Simulation summary

At the r²SCAN level, molybdenum hemicarbide [Pbcn] (ζ-Fe2N-type structure, axes a < c < b, in tension along [001], other stresses relaxed) shows a distance between the Mo-C neighbours that the load stretches most (at 12.5% tensile strain) of 2.251 Å.